Relaxed structures from a DFT study of interstitial C near the interface of SiO2 on 4H-SiC(1-100)

They can include metastable forms and reference structures, such as a clean host or a free molecule. Learned potentials proposed many of the starting structures, and made any amorphous part.

A periodic cell (C81H4O69Si112, charge +2), relaxed in r2SCAN:
266
Lattice="12.3112 0 0 0 10.0772 0 -0.1149 0.7693 25.09" pbc="T T T"
C 4.607 7.212 0.14
Si 7.619 5.186 0.191
Si 4.529 5.298 0.174
C 7.753 7.092 0.208
C 1.486 7.204 0.235
H 3.036 10.058 0.17
Si 1.478 5.314 0.313
Si 10.746 5.168 0.352
C 10.736 7.06 0.371
Si 6.094 2.714 1.139
Si 3.027 2.807 1.132
C 6.073 4.599 1.061
C 9.151 4.568 1.139
Si 3.055 7.788 1.119
Si 6.159 7.796 1.052
Si 9.184 2.724 1.232
Si 12.294 2.677 1.161
C 12.298 4.563 1.18
C 3.034 4.701 1.19
Si 9.209 7.785 1.199
Si 12.277 7.786 1.178
C 3.043 9.657 1.194
C 6.166 9.679 1.158
C 9.192 9.68 1.179
C 12.233 9.665 1.192
Si 1.497 0.222 2.036
Si 4.593 0.231 2.017
C 1.526 2.115 2.04
C 4.551 2.128 2.014
Si 7.664 0.215 2.086
Si 10.722 0.213 2.093
C 7.632 2.112 2.075
C 10.743 2.108 2.08
Si 6.109 5.245 2.88
Si 9.179 5.241 2.923
Si 3.045 5.28 2.95
C 6.146 7.144 2.86
C 12.283 7.131 2.946
C 3.053 7.169 2.919
Si 12.282 5.23 2.951
C 9.204 7.137 2.96
Si 1.511 2.739 3.82
Si 4.571 2.741 3.801
Si 7.65 2.736 3.832
Si 10.741 2.734 3.838
C 4.584 4.631 3.817
C 7.643 4.624 3.817
C 10.729 4.621 3.831
Si 1.511 7.778 3.819
Si 4.603 7.783 3.78
Si 7.659 7.764 3.817
Si 10.747 7.761 3.84
C 1.498 9.666 3.822
C 4.595 9.671 3.805
C 7.668 9.652 3.849
C 1.51 4.628 3.853
C 10.734 9.649 3.856
Si 3.046 0.219 4.687
Si 6.125 0.218 4.7
Si 9.202 0.211 4.729
Si 12.276 0.216 4.713
C 3.043 2.115 4.71
C 6.111 2.112 4.704
C 9.2 2.109 4.728
C 12.281 2.114 4.723
Si 1.505 5.261 5.622
Si 4.588 5.262 5.589
Si 7.657 5.257 5.597
Si 10.739 5.256 5.608
C 7.661 7.149 5.614
C 10.748 7.146 5.629
C 1.511 7.155 5.616
C 4.596 7.158 5.582
Si 3.041 2.746 6.474
Si 6.123 2.741 6.464
Si 9.208 2.736 6.495
Si 12.273 2.744 6.49
C 3.052 4.634 6.514
C 6.116 4.629 6.489
C 9.205 4.625 6.501
C 12.272 4.632 6.526
Si -0.026 7.774 6.512
Si 3.058 7.781 6.475
Si 6.122 7.777 6.489
Si 9.207 7.772 6.499
C 3.044 9.671 6.476
C 6.133 9.664 6.48
C 9.212 9.659 6.51
C 12.273 9.662 6.496
Si 1.494 0.227 7.345
Si 4.594 0.224 7.326
C 4.586 2.122 7.345
C 1.495 2.124 7.376
C 7.662 2.108 7.367
C 10.75 2.118 7.414
Si 7.673 10.294 7.361
Si 10.746 10.297 7.39
Si 3.056 5.267 8.291
Si 6.117 5.26 8.255
Si 9.212 5.254 8.276
Si 12.271 5.26 8.309
C 9.212 7.148 8.293
C -0.024 7.151 8.329
C 3.06 7.159 8.274
C 6.12 7.151 8.296
Si 7.668 2.737 9.124
Si 1.483 2.752 9.138
Si 4.595 2.76 9.089
C 7.655 4.619 9.116
C 1.482 9.666 9.124
C 4.602 9.656 9.096
C 7.687 9.656 9.148
Si 10.75 2.743 9.195
C 1.507 4.646 9.205
C 10.735 4.631 9.241
C 4.601 4.654 9.216
Si 1.54 7.782 9.169
Si 4.58 7.775 9.18
Si 7.67 7.768 9.162
Si 10.737 7.772 9.199
C 10.75 9.663 9.183
C 3.05 2.088 9.925
Si 3.046 10.283 9.882
Si 6.14 10.297 9.947
C 6.106 2.098 9.972
C 9.195 2.106 10.04
Si 9.215 10.302 10.049
C -0.008 2.127 10.132
Si -0.034 10.302 10.059
Si 7.647 5.24 10.857
Si 1.554 5.294 10.983
Si 4.609 5.279 11.041
Si 10.735 5.272 11.045
C 7.654 7.139 10.954
C 1.683 7.238 11.017
C 10.742 7.163 11.026
C 4.462 7.235 11.074
Si 3.03 2.682 11.633
C 3.038 9.495 11.607
Si 6.081 2.686 11.721
C 3.039 7.911 11.685
C 6.164 9.67 11.743
Si 9.214 2.712 11.806
C 3.065 4.553 11.832
C 9.126 4.587 11.802
Si 0.016 7.773 11.83
C 9.215 9.71 11.846
Si -0.01 2.769 11.945
C 6.187 4.567 11.882
Si 6.148 7.801 11.851
Si 9.18 7.829 11.893
C -0.043 9.629 11.873
C 0 4.678 11.965
Si 4.562 10.242 12.325
Si 1.559 10.187 12.54
C 4.51 1.965 12.596
C 7.606 2.138 12.649
C 1.617 1.981 12.668
C 10.739 2.11 12.735
Si 7.659 10.354 12.689
Si 10.75 10.315 12.79
O 8.693 4.961 13.175
O 0.049 7.128 13.349
Si 7.149 4.463 13.534
O 6.41 7.536 13.477
O 9.001 7.586 13.53
Si 3.134 5.061 13.597
Si 0.153 5.516 13.645
Si 3.321 7.892 13.654
H 10.665 2.489 13.764
O 3.969 6.429 13.811
H 4.393 9.018 13.756
O 7.289 2.849 13.903
O 2.115 2.261 14.032
O 1.963 9.379 14.021
Si 3.767 2.45 14.203
O 1.662 5.276 14.219
O 7.601 9.742 14.202
O 4.027 4.028 14.444
Si 7.685 8.11 14.356
O 10.84 9.846 14.365
O 11.461 5.118 14.838
O 6.6 5.154 14.849
O 2.926 7.829 15.504
O 4.233 1.798 15.58
Si 1.746 9.052 15.654
O 7.651 7.811 15.939
O 0.258 8.556 15.892
Si 11.158 9.427 15.897
O 11.072 3.081 16.44
Si 11.388 4.67 16.398
Si 6.153 5.1 16.39
O 5.1 6.354 16.532
O 9.964 8.644 16.598
O 2.325 10.108 16.693
O 11.546 0.599 16.812
Si 4.066 7.511 16.83
Si 4.243 2.751 16.93
O 5.528 3.698 16.898
O 4.641 9.021 17.049
O 2.992 3.761 17.084
O 0.52 4.894 17.14
O 10.182 5.434 17.132
O 7.481 5.205 17.236
Si 8.507 8.333 17.26
Si 11.707 2.026 17.494
O 0.956 2.378 17.744
Si 3.621 10.141 17.736
Si 1.578 3.874 17.863
O 7.771 9.627 17.944
O 4.214 1.537 18.012
Si 8.834 5.498 18.036
O 3.107 7.172 18.072
O 8.673 7.111 18.34
O 11.014 2.143 18.93
O 8.9 4.338 19.172
O 3.146 9.558 19.155
O 1.859 4.313 19.384
Si 3.277 7.973 19.516
Si 8.002 10.184 19.499
O 9.575 9.757 19.599
O 7.882 1.764 19.794
O 4.786 7.698 20.015
Si 8.555 3.225 20.347
O 11.658 8.122 20.348
O 2.043 7.553 20.419
O 6.964 9.273 20.415
Si 11.278 2.141 20.54
Si 10.651 9.355 20.741
Si 1.217 4.316 20.881
O 0.215 3.053 20.989
Si 6.055 8.022 21.006
O 11.536 10.691 21.016
O 9.905 2.763 21.118
O 0.376 5.702 21.054
Si 0.575 7.312 21.075
O 6.881 6.638 21.212
O 7.778 4.168 21.449
O 9.64 9.001 21.941
O 2.439 4.138 21.954
Si 7.774 5.646 22.162
O 9.2 6.453 22.331
O 5.389 8.327 22.434
O 0.619 7.896 22.563
Si 9.337 7.913 23.067
O 2.915 8.994 23.108
Si 2.743 4.516 23.501
Si 1.389 8.807 23.64
Si 4.459 8.937 23.588
O 7.296 5.484 23.717
O 0.745 10.316 23.674
O 4.989 10.487 23.713
O 4.093 5.429 23.757
O 7.647 0.927 23.855
O 10.489 0.899 23.884
O 1.457 5.434 23.907
O 7.956 8.261 23.897
H 10.682 5.516 24.033
O 10.619 8.146 24.041
Si 6.17 1.134 24.548
Si 11.976 1.062 24.562
Si 9.067 1.236 24.599
O 2.856 3.273 24.58
O -0.094 2.681 24.771
O 5.948 2.743 24.751
O 9.077 2.857 24.82

A periodic cell (C81H4O69Si112, net moment 2 μB), relaxed in r2SCAN:
266
Lattice="12.3112 0 0 0 10.0772 0 -0.1149 0.7693 25.09" pbc="T T T"
Si 7.641 5.164 0.19
Si 4.546 5.272 0.167
C 7.777 7.069 0.207
C 1.508 7.179 0.235
C 4.623 7.187 0.153
H 3.055 10.026 0.174
Si 10.769 5.141 0.347
Si 1.498 5.289 0.309
C 10.76 7.034 0.369
Si 6.116 2.688 1.136
Si 3.046 2.779 1.117
C 9.173 4.539 1.127
C 6.092 4.573 1.052
Si 3.075 7.759 1.129
Si 6.18 7.769 1.055
Si 0.005 2.648 1.156
Si 9.206 2.695 1.224
C 0.009 4.534 1.171
C 3.054 4.673 1.18
Si 9.233 7.757 1.198
Si 12.301 7.758 1.18
C 3.064 9.627 1.198
C 12.257 9.636 1.19
C 6.186 9.652 1.159
C 9.215 9.652 1.179
Si 1.52 0.192 2.042
Si 4.612 0.2 2.023
C 1.549 2.084 2.029
C 4.57 2.099 2.002
Si 7.685 0.187 2.088
Si 10.748 0.184 2.095
C 7.654 2.084 2.066
C 10.765 2.079 2.069
Si -0.006 5.198 2.946
Si 3.066 5.247 2.945
Si 6.129 5.214 2.875
Si 9.202 5.21 2.914
C -0.004 7.099 2.94
C 3.074 7.135 2.917
C 6.168 7.114 2.854
C 9.228 7.107 2.948
Si 1.536 2.703 3.816
Si 4.59 2.706 3.797
Si 7.673 2.704 3.826
Si 10.766 2.701 3.832
C 1.533 4.593 3.839
C 4.604 4.597 3.805
C 7.664 4.592 3.8
C 10.75 4.588 3.813
Si 1.534 7.744 3.824
Si 4.622 7.75 3.784
Si 7.684 7.734 3.812
Si 10.771 7.73 3.834
C 1.524 9.631 3.823
C 4.615 9.638 3.806
C 7.69 9.622 3.845
C 10.765 9.619 3.853
Si -0.002 0.181 4.731
Si 3.068 0.18 4.706
Si 6.144 0.184 4.708
Si 9.231 0.18 4.726
C -0.006 2.078 4.711
C 3.065 2.077 4.702
C 6.133 2.079 4.689
C 9.224 2.078 4.711
Si 1.526 5.222 5.615
Si 4.606 5.224 5.584
Si 7.678 5.224 5.584
Si 10.759 5.223 5.592
C 1.532 7.117 5.608
C 4.616 7.121 5.574
C 7.686 7.117 5.59
C 10.769 7.113 5.606
Si -0.01 2.7 6.486
Si 3.063 2.698 6.476
Si 6.144 2.701 6.458
Si 9.235 2.705 6.484
C -0.022 4.591 6.495
C 3.071 4.59 6.497
C 6.138 4.59 6.466
C 9.226 4.594 6.476
Si -0.011 7.74 6.504
Si 3.077 7.737 6.487
Si 6.15 7.744 6.477
Si 9.23 7.743 6.486
C 0.005 9.627 6.514
C 3.068 9.625 6.489
C 6.152 9.632 6.481
C 9.245 9.63 6.49
C 4.609 2.072 7.331
C 7.691 2.082 7.343
C 1.52 2.068 7.365
C 10.773 2.084 7.396
Si 1.545 10.251 7.418
Si 4.606 10.251 7.367
Si 7.705 10.264 7.35
Si 10.778 10.261 7.396
Si 6.139 5.225 8.236
Si -0.031 5.223 8.277
Si 3.066 5.217 8.285
Si 9.23 5.23 8.255
C -0.022 7.118 8.287
C 3.073 7.11 8.275
C 6.158 7.115 8.25
C 9.23 7.121 8.264
Si 1.508 2.68 9.131
Si 4.611 2.704 9.082
Si 7.698 2.716 9.107
C 1.5 4.567 9.143
C 7.68 4.602 9.093
Si 4.629 7.728 9.148
Si 7.694 7.758 9.142
C 4.633 9.599 9.133
C 7.729 9.64 9.109
Si 10.777 2.71 9.186
C 4.622 4.596 9.175
C 10.746 4.603 9.207
Si 1.528 7.74 9.162
Si 10.747 7.747 9.185
C 1.564 9.626 9.229
C 10.786 9.635 9.175
C 3.075 2.047 9.923
C 6.146 2.086 9.943
Si 6.185 10.275 9.945
C 9.221 2.084 10.022
Si 9.247 10.276 10.039
C 0.005 2.088 10.119
Si 0.002 10.26 10.1
Si 3.173 10.233 10.156
Si 7.674 5.265 10.833
Si 1.461 5.197 10.908
C 1.468 7.062 10.908
C 4.641 7.123 10.949
C 7.681 7.152 10.932
Si 4.652 5.226 10.989
Si 10.727 5.254 11.013
C 10.703 7.143 11.001
Si 3.055 2.712 11.604
Si 6.143 2.765 11.668
C 3.02 4.575 11.746
C 6.292 9.684 11.69
Si 9.241 2.699 11.793
C 6.243 4.607 11.848
C 9.135 4.573 11.773
Si 3.025 7.553 11.785
Si -0.043 7.745 11.816
Si 6.167 7.821 11.831
C 9.242 9.699 11.834
Si 0.001 2.737 11.936
C -0.053 4.626 11.935
Si 9.168 7.825 11.881
C 12.235 9.61 11.89
C 2.873 9.355 12.003
Si 4.801 0.467 12.265
C 1.648 2.012 12.65
C 7.634 2.145 12.622
C 4.603 2.24 12.566
C 10.751 2.078 12.732
Si 7.706 10.355 12.665
Si 1.429 10.197 12.775
Si 10.74 10.28 12.802
O 8.722 4.967 13.146
C 3.79 9.517 13.207
O 3.221 6.822 13.252
O -0.046 7.085 13.322
Si 7.178 4.477 13.521
Si 2.945 5.244 13.477
O 6.348 7.538 13.464
O 8.939 7.582 13.516
Si 0.059 5.482 13.625
H 10.678 2.48 13.753
O 2.18 2.475 13.944
O 7.332 2.862 13.875
H 3.741 8.845 14.04
Si 3.815 2.743 14.134
O 1.52 5.146 14.225
O 7.598 9.758 14.183
Si 7.623 8.126 14.339
O 1.425 9.8 14.348
O 3.995 4.372 14.362
O 10.766 9.79 14.371
O 11.333 5.108 14.806
O 6.635 5.142 14.855
O 4.239 2.032 15.495
O 2.703 7.785 15.737
Si 1.624 9.017 15.748
O 7.577 7.843 15.933
Si 11.108 9.407 15.913
O 0.128 8.478 16.077
Si 11.28 4.707 16.373
Si 6.056 5.187 16.364
O 5.007 6.432 16.402
O 10.957 3.121 16.458
O 9.865 8.701 16.622
O 11.453 0.639 16.777
Si 3.925 7.55 16.806
O 2.193 10.095 16.829
Si 4.165 2.836 16.908
O 5.433 3.812 16.948
O 2.9 3.838 17.041
O 0.402 4.943 17.138
O 10.066 5.481 17.092
O 4.563 9.051 17.056
O 7.354 5.3 17.275
Si 8.423 8.366 17.255
Si 11.64 2.05 17.461
O 0.88 2.433 17.704
Si 3.544 10.16 17.741
Si 1.493 3.93 17.816
O 4.122 1.587 17.945
Si 8.738 5.55 18.02
O 7.705 9.655 17.981
O 3.222 7.12 18.205
O 8.604 7.158 18.358
O 10.983 2.15 18.926
O 8.842 4.372 19.15
O 3.207 9.594 19.222
O 1.803 4.337 19.349
Si 7.991 10.209 19.514
Si 3.334 8.007 19.563
O 9.565 9.785 19.611
O 7.871 1.79 19.799
O 4.82 7.742 20.133
Si 8.541 3.254 20.324
O 11.689 8.163 20.344
Si 11.263 2.17 20.524
O 2.084 7.6 20.473
O 6.996 9.318 20.49
Si 10.658 9.377 20.732
Si 1.204 4.34 20.854
O 11.518 0.648 21.029
O 0.196 3.082 20.989
O 0.383 5.736 21.049
O 9.896 2.809 21.102
Si 0.605 7.344 21.068
Si 6.105 8.053 21.065
O 6.942 6.67 21.233
O 7.77 4.176 21.45
O 2.435 4.146 21.928
O 9.67 8.98 21.94
Si 7.803 5.647 22.165
O 9.245 6.425 22.348
O 5.481 8.316 22.525
O 0.619 7.895 22.574
Si 9.379 7.893 23.066
O 2.944 8.96 23.111
Si 2.751 4.505 23.478
Si 1.414 8.787 23.642
Si 4.481 8.921 23.615
O 4.104 5.415 23.744
O 7.316 5.472 23.715
O 0.782 10.303 23.679
O 4.984 10.483 23.733
O 7.663 0.896 23.858
O 10.511 0.87 23.887
O 1.469 5.421 23.898
O 8.002 8.24 23.902
H 10.711 5.493 24.027
O 10.657 8.129 24.041
Si 12 1.036 24.562
Si 6.187 1.111 24.554
Si 9.087 1.204 24.6
O 2.87 3.259 24.557
O 5.973 2.721 24.745
O -0.074 2.655 24.764
O 9.097 2.826 24.812

A periodic cell (C81H4O69Si112, net moment 2 μB), relaxed in r2SCAN:
266
Lattice="12.3112 0 0 0 10.0772 0 -0.1149 0.7693 25.09" pbc="T T T"
C 4.617 7.202 0.147
Si 7.633 5.176 0.184
Si 4.539 5.287 0.168
C 7.77 7.081 0.203
C 1.501 7.195 0.233
H 3.049 10.041 0.168
Si 10.761 5.156 0.347
Si 1.49 5.305 0.311
C 10.752 7.047 0.368
Si 6.107 2.703 1.133
Si 3.038 2.795 1.12
C 6.085 4.587 1.05
C 9.164 4.553 1.125
Si 3.068 7.775 1.124
Si 6.173 7.783 1.051
Si -0.005 2.664 1.156
Si 9.196 2.709 1.221
C 0.001 4.55 1.174
C 3.046 4.689 1.182
Si 9.225 7.771 1.195
Si 12.293 7.773 1.179
C 3.056 9.643 1.192
C 6.178 9.666 1.155
C 9.203 9.666 1.172
C 12.246 9.652 1.188
Si 1.511 0.208 2.036
Si 4.605 0.216 2.018
C 1.54 2.101 2.028
C 4.563 2.114 2.002
Si 7.676 0.201 2.084
Si 10.733 0.199 2.088
C 7.645 2.098 2.064
C 10.753 2.094 2.068
Si 6.122 5.23 2.873
Si 9.193 5.225 2.914
Si 12.295 5.215 2.948
Si 3.058 5.264 2.946
C -0.012 7.116 2.941
C 6.16 7.129 2.852
C 9.22 7.122 2.948
C 3.067 7.152 2.916
Si 1.524 2.721 3.814
Si 4.583 2.723 3.796
Si 7.663 2.719 3.825
Si 10.751 2.718 3.83
C 1.524 4.611 3.842
C 4.597 4.614 3.806
C 7.656 4.607 3.799
C 10.739 4.606 3.816
Si 7.676 7.748 3.811
Si 10.761 7.746 3.837
Si 1.527 7.762 3.824
Si 4.615 7.766 3.783
C 1.512 9.65 3.816
C 7.678 9.636 3.842
C 10.743 9.635 3.844
C 4.607 9.654 3.801
Si 3.06 0.198 4.695
Si 6.135 0.2 4.705
Si 9.212 0.195 4.729
Si 12.286 0.199 4.708
C -0.021 2.098 4.705
C 3.055 2.095 4.698
C 6.125 2.094 4.688
C 9.21 2.093 4.715
Si 1.519 5.242 5.619
Si 4.601 5.241 5.585
Si 7.671 5.239 5.585
Si 10.748 5.24 5.598
C 1.528 7.136 5.611
C 4.611 7.138 5.575
C 7.681 7.131 5.591
C 10.763 7.13 5.614
Si -0.029 2.726 6.479
Si 3.053 2.719 6.471
Si 6.136 2.717 6.457
Si 9.217 2.719 6.491
C 3.065 4.611 6.5
C 6.133 4.606 6.467
C 9.215 4.608 6.483
C 12.28 4.616 6.502
Si -0.011 7.758 6.511
Si 3.073 7.758 6.49
Si 6.146 7.757 6.479
Si 9.222 7.757 6.491
C 3.057 9.647 6.478
C 6.142 9.643 6.478
C 9.219 9.645 6.499
C 12.279 9.645 6.475
C 4.603 2.087 7.324
Si 1.496 10.278 7.345
C 1.5 2.1 7.351
C 7.672 2.091 7.357
C 10.759 2.103 7.394
Si 4.606 10.269 7.355
Si 7.679 10.273 7.373
Si 10.757 10.28 7.385
Si 6.138 5.241 8.238
Si 3.071 5.239 8.29
Si 9.221 5.241 8.265
Si -0.035 5.251 8.29
C -0.003 7.14 8.312
C 3.084 7.133 8.284
C 6.158 7.133 8.254
C 9.232 7.134 8.27
Si 1.488 2.739 9.118
Si 4.611 2.73 9.07
Si 7.671 2.716 9.128
C 7.669 4.603 9.102
C 1.479 9.649 9.107
C 4.606 9.626 9.138
C 7.686 9.643 9.147
Si 10.759 2.728 9.185
C 1.5 4.622 9.162
C 4.629 4.605 9.168
C 10.739 4.619 9.212
Si 4.634 7.736 9.173
Si 1.56 7.763 9.198
Si 7.695 7.757 9.155
Si 10.757 7.765 9.187
C 10.763 9.653 9.162
C 3.058 2.104 9.866
Si 3.031 10.316 9.88
C 6.114 2.079 9.972
C 9.206 2.088 10.023
Si 6.139 10.276 10.02
Si 9.228 10.282 10.038
C -0.004 2.121 10.114
Si -0.026 10.289 10.074
Si 1.52 5.234 10.948
Si 7.666 5.232 10.853
C 4.732 7.069 10.947
C 7.727 7.127 10.938
Si 4.681 5.18 10.996
Si 10.735 5.276 11.018
C 1.617 7.15 11.021
C 10.762 7.162 10.994
Si 3.051 2.62 11.614
C 2.779 9.881 11.602
Si 6.08 2.655 11.737
Si 9.221 2.696 11.794
C 3.063 4.51 11.757
C 9.141 4.569 11.782
Si 0.017 7.773 11.841
Si 6.236 7.796 11.839
C 6.247 9.671 11.777
C 9.261 9.689 11.819
Si -0.029 2.799 11.929
C 6.231 4.525 11.876
C -0.04 4.68 11.931
Si 9.225 7.813 11.869
C 12.236 9.637 11.878
Si 3.266 7.498 11.986
C 3.567 9.177 12.523
C 4.531 2.014 12.628
C 7.628 2.105 12.644
C 1.574 2.119 12.677
C 10.736 2.1 12.721
Si 1.406 10.337 12.708
Si 7.743 10.318 12.674
Si 10.746 10.3 12.793
Si 4.929 10.268 12.964
O 8.714 4.931 13.159
O -0.029 7.114 13.346
O 3.485 6.652 13.365
Si 7.173 4.433 13.54
Si 3.006 5.135 13.509
O 6.445 7.511 13.472
O 9.043 7.532 13.5
Si 0.089 5.508 13.631
H 10.658 2.493 13.745
O 7.336 2.819 13.903
O 2.111 2.534 13.974
Si 3.768 2.659 14.166
O 1.555 5.173 14.212
O 7.766 9.704 14.191
O 1.627 9.809 14.226
Si 7.736 8.075 14.338
O 4.033 4.26 14.404
O 10.815 9.837 14.367
H 5.367 10.154 14.362
O 11.366 5.106 14.804
O 6.667 5.116 14.878
O 4.144 1.966 15.55
O 2.785 7.804 15.686
Si 1.733 9.046 15.653
O 7.674 7.79 15.928
Si 11.175 9.416 15.895
O 0.225 8.528 15.965
O 11 3.095 16.443
Si 11.301 4.686 16.365
Si 6.073 5.161 16.379
O 5.037 6.413 16.418
O 9.956 8.666 16.611
O 11.498 0.62 16.807
Si 3.963 7.549 16.79
O 2.257 10.12 16.763
Si 4.164 2.819 16.937
O 5.454 3.766 16.923
O 2.927 3.853 17.09
O 0.412 4.937 17.144
O 10.065 5.437 17.067
O 4.604 9.043 17.089
Si 8.506 8.342 17.247
O 7.348 5.287 17.323
Si 11.673 2.041 17.471
O 0.91 2.432 17.723
Si 3.566 10.157 17.736
Si 1.506 3.936 17.837
O 4.143 1.581 17.991
Si 8.758 5.528 18.022
O 7.767 9.633 17.951
O 3.218 7.114 18.172
O 8.67 7.139 18.358
O 11.003 2.157 18.93
O 8.874 4.356 19.157
O 3.166 9.578 19.198
O 1.792 4.352 19.371
Si 3.319 7.993 19.535
Si 8.008 10.197 19.49
O 9.583 9.785 19.608
O 7.88 1.779 19.783
O 4.807 7.744 20.114
Si 8.548 3.241 20.323
O 11.688 8.155 20.342
Si 11.269 2.163 20.53
O 2.079 7.57 20.457
O 6.998 9.304 20.452
Si 10.667 9.374 20.732
Si 1.193 4.343 20.873
O 0.193 3.08 21.01
Si 6.094 8.053 21.042
O 11.533 10.718 21.03
O 9.893 2.784 21.11
O 0.367 5.733 21.075
Si 0.603 7.339 21.068
O 6.926 6.667 21.226
O 7.775 4.174 21.444
O 2.431 4.15 21.938
O 9.669 8.986 21.936
Si 7.796 5.648 22.157
O 9.234 6.434 22.344
O 5.475 8.336 22.503
O 0.622 7.91 22.567
Si 9.371 7.901 23.062
O 2.939 8.975 23.108
Si 2.746 4.516 23.484
Si 1.41 8.802 23.639
Si 4.479 8.933 23.602
O 4.098 5.426 23.747
O 7.31 5.478 23.711
O 0.775 10.317 23.679
O 4.979 10.496 23.727
O 7.654 0.912 23.851
O 10.503 0.883 23.883
O 1.463 5.433 23.902
O 7.995 8.253 23.899
H 10.706 5.505 24.027
O 10.65 8.137 24.039
Si 6.179 1.125 24.548
Si 11.991 1.051 24.559
Si 9.078 1.218 24.593
O 2.864 3.271 24.563
O 5.965 2.735 24.743
O -0.084 2.67 24.764
O 9.088 2.841 24.809
